Computed values

tetragonal Na2MnGe2Se6 in I4/mcm / DFT-LDA (remark: in its own antiferromagnetic order) / magnetic moment per atom 0.0 μB/atom
monoclinic WAl4 in Cm / BLYP / magnetic moment per atom 0.0 μB/atom